amorphous oxide with a metal composition of In:Ga:Zn = 3:1:2, Zn atom (bonded to 4 O at 1.92 to 2.05 Å), quenched sample no. 3, free of defects | LAK on r²SCAN geometries (remark: such values missed their lab check; a learned potential made the glass) | ⁶⁷Zn quadrupolar coupling constant C_Q 10.9 MHz
aluminum nitride AlN (space group No. 186), wurtzite-type, equal biaxial tensile strain parallel to (11-20), out-of-plane lattice parameter optimized | r2SCAN meta-GGA | mean in-plane true stress σ∥ (biaxial ε = 12%) 38.9 GPa | mean in-plane true stress σ∥ (biaxial ε = 14%) 41.4 GPa | mean in-plane true stress σ∥ (biaxial ε = 16%) 42.4 GPa | mean in-plane true stress σ∥ (biaxial ε = 18%) 42.3 GPa | mean in-plane true stress σ∥ (biaxial ε = 20%) 21.4 GPa
H2O2 adsorbed on fluorinated monoclinic HfO2(001), with 7.6 bridging F per nm², coverage 0.95 per nm², intact | RPBE-D3//r²SCAN+rVV10 (remark: not checked against measurements; one of several forms of this termination; the surface is metastable, as it has a lower form) | adsorption energy (negative if bound) -1.04 eV
fluorosilicate glass (SiOF) with 7% F (modelled as Si36F8O68), reaction Si-F + H2O → Si-OH + HF of one molecule with one Si-F bond, at one 1.58 Å bond picked as typical, with the attacked Si bonded to F at 1.58, O at 1.60, O at 1.60 and O at 1.63 Å, and the leaving F to 1 Si, before the molecule comes | r²SCAN+rVV10 (remark: the glass is a bond-switching model) | partial charge of the attacked silicon from Bader analysis 3.27 e | Bader charge q(F) of the leaving atom -0.84 e
gaseous LaBr, name: lanthanum monobromide | r²SCAN-D4//ωB97X-D3(BJ) (remark: not checked against measurements) | first VDE of the corresponding monoanion 0.96 eV
scission of surface-bound Al(CH₃)I into surface-bound AlI and CH₃ on the Al termination of θ-CuAl₂(001) | optB88-vdW//rev-vdW-DF2 (remark: the same calculation in rev-vdW-DF2 missed its lab check) | reaction barrier measured from the adsorbed reactant 0.70 eV
zinc-blende GaP, Mo_Ga center, +1 charge state with 2 unpaired e⁻, excluding scattering by free carriers | PBEsol (partly with r²SCAN force constants) + T-matrix and Boltzmann transport (remark: the same calculation in r2SCAN missed its lab check on dopants that give free carriers; the defect's scattering is probably a little low; leaves out scattering by the defect's spin or reorientation; from a small supercell, whose images affect the defect strongly) | number density of defects degrading the 300 K lattice thermal conductivity by 10% 9.8e+18 cm^-3 | number density of defects degrading the 300 K lattice thermal conductivity by 50% 1.4e+20 cm^-3
interstitial Ru in a-Si:H with 10 at.% H, q = +2, EF = Eg/2 above the VBM, average of the lowest-energy sites of all cells | r²SCAN+rVV10 on r²SCAN geometries (remark: not checked against measurements; a learned potential made the glass; charge or spin leaves the guest in some cells; the glass settled further in some cells) | E_sol vs. bulk Ru 0.58 eV | solution energy relative to a free Ru atom -6.09 eV
rutile-phase TiO₂ with 1 substitutional Si on the Ti sublattice per 16-formula-unit supercell, stress-free, space group Fmmm, the ideal rutile cell's axes a ≤ b, single domain at 0 K and fixed strain | DFT-LDA (remark: the same calculation in r2SCAN+rVV10 missed its lab check; functionals disagree on whether it's polar; undoped rutile TiO2 comes out much too soft) | static relative permittivity εr (lowest principal value) 121 | intermediate principal static dielectric constant 136 | static dielectric constant εs (largest principal component) 279
gaseous AlCl3(OH2), name: aquatrichloroaluminium | PBE0-D3(BJ)//ωB97X-D3(BJ) (remark: not checked against measurements) | IE_v 10.70 eV | AIE 10.20 eV | vertical first electron affinity 0.30 eV | AEA to a weakly bound anionic complex of fragments 0.85 eV | anion vertical detachment energy (anion consists of loosely bound fragments) 5.93 eV
interfacial Ti at coincident Ru(0001)/TiN(001), substituting on the most compressed Ru site, one solute atom per 1.01 nm², matched at 16:11 surface cells, rotated by 4.3°, TiN strained by 3.1% and -0.2% | r2SCAN meta-GGA (remark: not checked against measurements; an idealized interface, with no sites tried inside the TiN) | E_seg vs. substitutional solute in bulk Ru (E_seg < 0: segregation favored) -0.29 eV
indium gallium zinc oxide InGaZnO₄ (space group No. 10), Oᵢ-Hf_In complex, cation-ordered structure, lowest-energy configuration for each charge state | HSE06 hybrid DFT (remark: not checked against measurements) | lowest principal elastic dipole moment at charge +1 and EF = Ev (positive sign: defect expands the lattice) 4.5 eV | P2 (principal elastic dipole components ordered P1 ≤ P2 ≤ P3, positive = expansive), q = +1, EF = E_VBM 6.6 eV | maximum principal elastic dipole, charge +1, EF − E_VBM = 0 (positive for expansion) 19.6 eV
amorphous Ga-Zn oxide (Ga:Zn = 1:2), O atom (bonded to 1 Ga and 3 Zn; 3.55 Å from the defect) at interstitial H (charge -1; as a hydroxyl; nearest metals Ga at 2.3 Å, Ga at 2.5 Å, Ga at 2.6 Å, Zn at 3.1 Å and Zn at 3.1 Å) | HSE06 on r²SCAN geometries (remark: such values missed their lab check; a learned potential made the glass; metals trap two of the electrons, and in HSE06 such forms are almost never as stable as charge +1) | oxygen-17 quadrupolar coupling C_Q -3.16 MHz
an extra Ga atom in hydrogenated amorphous silicon carbonitride (SiCN:H) with 39% H, charge 0, mean over cells | HSE06 on r²SCAN geometries (remark: not checked against measurements; the glass is a bond-switching model; a lower path may be missing; charge or spin leaves the guest in some cells) | activation barrier for moving 10 Å from the ground-state site 1.76 eV
Re₂Al intermetallic (space group No. 139), exactly stoichiometric | RPBE + transition-state theory with r²SCAN vibrations (remark: the same calculation in r2SCAN missed its lab check on diffusion in compounds; a lower path may exist) | Arrhenius activation energy of the basal-plane mass-transport diffusion coefficient of complete formula units (not a tracer coefficient) at 300 °C 5.05 eV | log10 D of whole formula units (D in cm²/s, net transport, not tracer) at 100 °C, perpendicular to the c axis -67.2 | log10 D of whole formula units (D in cm²/s, net transport, not tracer) at 300 °C, perpendicular to the c axis -43.4 | log10 D of whole formula units (D in cm²/s, net transport, not tracer) at 400 °C, perpendicular to the c axis -36.8
the gas-phase dissociative electron attachment e⁻ + SnMe3(OSiMe3) → SnMe3 + OSiMe3⁻ | r²SCAN-D4//ωB97X-D3(BJ) (remark: not checked against measurements) | thermochemical threshold at 0 K 1.33 eV